DFT results

When substitutionally Mo-doped Zn$_{2}$SnO$_{4}$ (P$_{4122}$) (25% of Sn sites, 3.1×10²¹ cm⁻³) (periodic neutral impurities, r2SCAN lattice of the undoped host, spin-orbit coupling neglected) is calculated with TASK on r²SCAN geometries (remark: not checked against measurements), the energy shift of the top of the valence band on doping, with the cores of the host atoms lined up is -0.023 eV, the Bloch spectral weight of the VB edge is 95 %, the Mo character at the top of the valence band is 0.4 %, the VBM spin splitting (minority − majority) is 0.015 eV, the host-core-aligned shift of the conduction band minimum (CBM) with doping is 0.320 eV and the spectral weight retained by the conduction band edge is 90 %. We ran TASK on r²SCAN geometries on crystalline Si$_{3}$Ge (P-4m2) with 1.9×10²⁰ cm⁻³ of N impurities at 1.56% Ge-site occupancy (ordered alloy, charge-neutral dopants repeated periodically, cell at the pristine-host r2SCAN lattice, dopant site symmetry m (Cs), spin-orbit omitted) (remark: not checked against measurements; another form is close in energy, and other methods may prefer it) and found that its energy shift of the top of the valence band on doping, with the cores of the host atoms lined up is -0.008 eV, its Bloch spectral weight of the VB edge is 93 %, its N character at the top of the valence band is 0.4 %, its VBM spin splitting (minority − majority) is -0.012 eV, its host-core-aligned shift of the conduction band minimum (CBM) with doping is -0.010 eV and its spectral weight retained by the conduction band edge is 83 %. We ran LAK on r²SCAN geometries on crystalline GaAs (F-43m) containing 6.25 Pb_Ga impurities per hundred Ga sites (1.4×10²¹ cm⁻³) (periodic neutral impurities, r2SCAN lattice of the undoped host, spin-orbit coupling neglected) (remark: not checked against measurements; its carriers are neither clearly free nor bound) and found that its energy shift of the top of the valence band on doping, with the cores of the host atoms lined up is 0.011 eV, its Bloch spectral weight of the VB edge is 96 %, its Pb character at the top of the valence band is 2.6 % and its VBM spin splitting (minority − majority) is 0.036 eV. We ran DFT-r2SCAN on rutile GeO$_{2}$ (P42/mnm) with Mo at 6.25% of the Ge positions and a dopant density of 2.2 × 10²¹ /cm³ (periodic neutral impurities, r2SCAN lattice of the undoped host, spin-orbit coupling neglected) (remark: not checked against measurements) and found that its energy shift of the top of the valence band on doping, with the cores of the host atoms lined up is -0.032 eV, its Bloch spectral weight of the VB edge is 99 %, its Mo character at the top of the valence band is 0.2 %, its VBM spin splitting (minority − majority) is 0.016 eV, its host-core-aligned shift of the conduction band minimum (CBM) with doping is 0.279 eV and its spectral weight retained by the conduction band edge is 91 %. We ran LAK on r²SCAN geometries on Si (Fd-3m) substitutionally doped with 1.5×10²¹ cm⁻³ Zn (3.12 at.%) (periodic neutral impurities, r2SCAN lattice of the undoped host, spin-orbit coupling neglected) (remark: not checked against measurements) and found that its energy shift of the top of the valence band on doping, with the cores of the host atoms lined up is 0.488 eV, its Bloch spectral weight of the VB edge is 75 %, its Zn character at the top of the valence band is 12 %, its host-core-aligned shift of the conduction band minimum (CBM) with doping is 0.177 eV, its spectral weight retained by the conduction band edge is 97 % and its Zn character of the CBM is 2.4 %. When InGaZnO$_{4}$ in the R3m structure with 11.1% B occupancy of the In positions (dopant density 1.4×10²¹ cm⁻³) (gallium and zinc occupying different crystal layers, neutral dopant superlattice, r2SCAN cell parameters of the undoped host, site symmetry m (C$_{s}$), SOC excluded) is calculated with HSE06 on r²SCAN geometries (remark: not checked against measurements; another form is close in energy, and other methods may prefer it), the energy shift of the top of the valence band on doping, with the cores of the host atoms lined up is 0.035 eV, the Bloch spectral weight of the VB edge is 92 %, the B character at the top of the valence band is 0.0 %, the host-core-aligned shift of the conduction band minimum (CBM) with doping is -0.017 eV, the spectral weight retained by the conduction band edge is 94 % and the B character of the CBM is 0.7 %. When anatase-phase TiO$_{2}$ (space group I41/amd) with 1.56% of the Ti atoms replaced by Sb (4.6×10²⁰ cm⁻³) (periodic neutral impurities, r2SCAN lattice of the undoped host, spin-orbit coupling neglected) is calculated with LAK on r²SCAN geometries (remark: not checked against measurements), the energy shift of the top of the valence band on doping, with the cores of the host atoms lined up is -0.029 eV, the Bloch spectral weight of the VB edge is 99 %, the Sb character at the top of the valence band is 0.1 %, the host-core-aligned shift of the conduction band minimum (CBM) with doping is 0.027 eV, the spectral weight retained by the conduction band edge is 98 % and the Sb character of the CBM is 0.0 %. We ran LAK on r²SCAN geometries on substitutionally Ce-doped Zn$_{2}$SnO$_{4}$ (P$_{4122}$) (12.5% of Zn sites, 3.1×10²¹ cm⁻³) (uncharged dopants in a regular array, each next to 4 oxygen atoms, r2SCAN lattice as before doping, SOC ignored) (remark: not checked against measurements) and found that its energy shift of the top of the valence band on doping, with the cores of the host atoms lined up is -0.109 eV, its Bloch spectral weight of the VB edge is 84 %, its Ce character at the top of the valence band is 0.5 %, its VBM spin splitting (minority − majority) is 0.000 eV, its host-core-aligned shift of the conduction band minimum (CBM) with doping is 0.088 eV and its spectral weight retained by the conduction band edge is 84 %. When InGaZnO$_{4}$ in the R3m structure with 11.1% Y occupancy of the Zn positions (dopant density 1.4×10²¹ cm⁻³) (Ga and Zn ordered into separate layers, periodic impurities in the neutral charge state, lattice vectors from r2SCAN before doping, SOC off) is calculated with DFT-r2SCAN (remark: not checked against measurements), the energy shift of the top of the valence band on doping, with the cores of the host atoms lined up is -0.178 eV, the Bloch spectral weight of the VB edge is 79 %, the Y character at the top of the valence band is 0.7 %, the host-core-aligned shift of the conduction band minimum (CBM) with doping is 0.007 eV, the spectral weight retained by the conduction band edge is 97 % and the Y character of the CBM is 1.2 %. We ran LAK on r²SCAN geometries on InP (F-43m) with Sb on 1.56% of the P sites (3.1×10²⁰ cm⁻³) (periodic array of neutral dopants, at the undoped r2SCAN+rVV10 lattice, no spin-orbit coupling) (remark: not checked against measurements) and found that its energy shift of the top of the valence band on doping, with the cores of the host atoms lined up is 0.050 eV, its Bloch spectral weight of the VB edge is 93 %, its Sb character at the top of the valence band is 6.9 %, its host-core-aligned shift of the conduction band minimum (CBM) with doping is 0.015 eV, its spectral weight retained by the conduction band edge is 98 % and its Sb character of the CBM is 0.4 %. We ran TASK on r²SCAN geometries on crystalline GaSb (F-43m) containing 6.25 Ge_Ga impurities per hundred Ga sites (1.1×10²¹ cm⁻³) (regular array of uncharged dopant atoms, r2SCAN+rVV10-optimized cell of the undoped host, spin-orbit effects omitted) (remark: not checked against measurements) and found that its energy shift of the top of the valence band on doping, with the cores of the host atoms lined up is -0.063 eV, its Bloch spectral weight of the VB edge is 99 %, its Ge character at the top of the valence band is 1.1 %, its host-core-aligned shift of the conduction band minimum (CBM) with doping is -0.313 eV, its spectral weight retained by the conduction band edge is 80 % and its Ge character of the CBM is 9.2 %. When 4H-SiC (P63mc) with O on 1.56% of the C sites (7.6×10²⁰ cm⁻³) (periodic array of neutral dopants, site beside 4 Si (quasi-cubic), at the undoped r2SCAN lattice, site symmetry m, no spin-orbit coupling) is calculated with DFT-r2SCAN (remark: not checked against measurements; another form is close in energy, and other methods may prefer it), the energy shift of the top of the valence band on doping, with the cores of the host atoms lined up is -0.042 eV, the Bloch spectral weight of the VB edge is 94 %, the O character at the top of the valence band is 0.7 %, the host-core-aligned shift of the conduction band minimum (CBM) with doping is 0.020 eV, the spectral weight retained by the conduction band edge is 76 % and the O character of the CBM is 0.2 %. We ran LAK on r²SCAN geometries on InSb (F-43m) with Te on 1.56% of the Sb sites (2.3×10²⁰ cm⁻³) (periodic array of neutral dopants, at the undoped r2SCAN+rVV10 lattice, no spin-orbit coupling) (remark: not checked against measurements) and found that its energy shift of the top of the valence band on doping, with the cores of the host atoms lined up is -0.027 eV, its Bloch spectral weight of the VB edge is 99 %, its Te character at the top of the valence band is 0.6 %, its host-core-aligned shift of the conduction band minimum (CBM) with doping is -0.039 eV, its spectral weight retained by the conduction band edge is 99 % and its Te character of the CBM is 0.8 %. When InAlP2 (P-4m2) with Si on 6.25% of the In sites (6.8×10²⁰ cm⁻³) (ordered alloy, periodic array of neutral dopants, at the undoped r2SCAN lattice, no spin-orbit coupling) is calculated with HSE06 on r²SCAN geometries (remark: not checked against measurements), the energy shift of the top of the valence band on doping, with the cores of the host atoms lined up is -0.050 eV, the Bloch spectral weight of the VB edge is 95 %, the Si character at the top of the valence band is 0.3 %, the host-core-aligned shift of the conduction band minimum (CBM) with doping is -0.096 eV, the spectral weight retained by the conduction band edge is 94 % and the Si character of the CBM is 4.2 %. When InSb (F-43m) with Ga on 3.12% of the In sites (4.5×10²⁰ cm⁻³) (periodic array of neutral dopants, at the undoped r2SCAN+rVV10 lattice, no spin-orbit coupling) is calculated with LAK on r²SCAN geometries (remark: not checked against measurements), the energy shift of the top of the valence band on doping, with the cores of the host atoms lined up is -0.006 eV, the Bloch spectral weight of the VB edge is 99 %, the Ga character at the top of the valence band is 0.4 %, the host-core-aligned shift of the conduction band minimum (CBM) with doping is -0.051 eV, the spectral weight retained by the conduction band edge is 98 % and the Ga character of the CBM is 2.6 %. We ran DFT-r2SCAN on Sc-doped InAs (F-43m, 2.8×10²⁰ cm⁻³, 1.56% of In sites substituted) (regular array of uncharged dopant atoms, r2SCAN+rVV10-optimized cell of the undoped host, spin-orbit effects omitted) (remark: not checked against measurements) and found that its energy shift of the top of the valence band on doping, with the cores of the host atoms lined up is -0.033 eV, its Bloch spectral weight of the VB edge is 97 %, its Sc character at the top of the valence band is 1.3 %, its host-core-aligned shift of the conduction band minimum (CBM) with doping is 0.049 eV, its spectral weight retained by the conduction band edge is 97 % and its Sc character of the CBM is 0.3 %.